Simulation summary

crystal, symmetry, method, result
BiMgInCl6, No. 163, r2SCAN+rVV10, Mg–Cl nearest-neighbor distance 2.51 angstrom; Bi–Cl nearest-neighbor distance 2.72 angstrom; In–Cl nearest-neighbor distance 3.13 angstrom
Rb2KAt3, P-3m1, r2SCAN+rVV10, average volume per atom 50.1 Å³ per atom
Y2Ir2Ga, Immm, r2SCAN, Y-4d N(E_F) per eV per Y atom 0.48; Ir-5d N(E_F) per eV per Ir atom 0.35; Ga-4s N(E_F) per eV per Ga atom 0.047; Ga-4p N(E_F) per eV per Ga atom 0.48
Mn2Ni9Ge, No. 123, r2SCAN + spin-orbit coupling, spin-only saturation magnetization μ₀M_s 1.05 T
YMnInTe3, No. 11, r2SCAN+rVV10, Mn–Te nearest-neighbor distance 2.70 angstrom; Y–Te nearest-neighbor distance 3.05 angstrom; In–Te nearest-neighbor distance 3.29 angstrom
AuInS, No. 14, HSE06, calculated E_g 1.38 eV
Fr2HgF6, No. 225, HSE06, calculated min. direct gap 2.63 eV; calculated SOC-corrected band gap 2.54 eV
Fr2LiAl3F12, No. 166, r2SCAN, "effective mass of holes in the a–b plane 16 m_e; m*_h,∥c 34 m_e"
CsLi2TaSe4, Ama2, r2SCAN+rVV10 shifted to the HSE06 gap, photon energy hν at the 1 per micron onset of direct absorption 3.27 eV; calculated energy difference ΔE (absorption onset minus band gap) 0.25 eV; photon energy hν at the 10 per micron onset of direct absorption 3.52 eV; direct optical absorption coefficient α at λ = 589 nm 0.00 per μm; ideal solar cell efficiency for a 0.5 μm thick absorber with direct absorption only 2.2 %
Cu2MgAsSe4, I-42m, r2SCAN, width of the hyperbolic frequency range 0.00 eV; average interband contribution to Im(ε) in the 800–2500 nm range 5.4
CaThCl6, No. 148, r2SCAN+rVV10 shifted to the HSE06 gap, photon energy hν at the 1 per micron onset of direct absorption 6.53 eV; calculated energy difference ΔE (absorption onset minus band gap) 0.14 eV; photon energy hν at the 10 per micron onset of direct absorption 6.67 eV; direct optical absorption coefficient α at λ = 589 nm 0.00 per μm; ideal solar cell efficiency for a 0.5 μm thick absorber with direct absorption only 0.0 %
CaIn2Ga2, No. 139, r2SCAN, CIE L* 85; redness (a*) -2; b* 1; C* value in CIELAB color space 3
SrC, No. 12, r2SCAN+rVV10, interstitial electron count per f.u. 0.02
BaMg2Ge, No. 129, r2SCAN, number of electrons in occupied 5p states per Ba atom 6.0; occupied Ba 5p band centre relative to E_F -14.06 eV; number of electrons in occupied 4s states per Ge atom 1.7; occupied Ge 4s band centre relative to E_F -8.29 eV; number of electrons in occupied 4p states per Ge atom 4.5; occupied Ge 4p band centre relative to E_F -2.03 eV
Sc3FeAl3Ge2, P-62m, r2SCAN, formation energy per atom -0.69 eV atom⁻¹
PdAl, No. 198, r2SCAN, ratio of absorption cross-section to particle volume for a small sphere suspended in water at wavelengths of 400 to 700 nm 16 μm²/μm³; ratio of absorption cross-section to particle volume for a small sphere suspended in water at wavelengths of 700 to 1350 nm 5.0 μm²/μm³
Ca2MgIrO6, No. 14, r2SCAN, modulus of elasticity in shear 78.4 GPa; Young modulus 200 GPa; Poisson's ratio σ 0.27; crystallographic density D_x 5.69 g cm⁻³; inverse volume compressibility 148 GPa; Ranganathan–Ostoja-Starzewski anisotropy index 0.07
Nb12Al3Sb, No. 47, r2SCAN, average volume per atom 17.7 Å³ per atom
LaPtIn3, No. 107, r2SCAN, Re(ε) at 633 nm -2.2; imaginary permittivity ε″ at 633 nm 18
Ac3ScRh2O9, No. 164, HSE06, calculated E_g 2.97 eV
Sc4SnCBi, Cmcm, r2SCAN, Sc–C nearest-neighbor distance 2.24 angstrom; Sc–Sn nearest-neighbor distance 3.03 angstrom; Sc–Bi nearest-neighbor distance 3.04 angstrom
V3W, No. 63, r2SCAN, V-3d N(E_F) per eV per V atom 1.10; W-5d N(E_F) per eV per W atom 0.41
C2H3N5O2, No. 19, HSE06, calculated min. direct gap 5.11 eV; calculated SOC-corrected band gap 5.00 eV
Rb2MnI2Br4, No. 139, r2SCAN+U+rVV10, size of the spin moment per manganese atom with spin-orbit interaction included 3.88 Bohr magnetons; size of the spin moment per iodine atom with spin-orbit interaction included 0.14 Bohr magnetons; total spin magnetization with SOC 3.28 μB per formula unit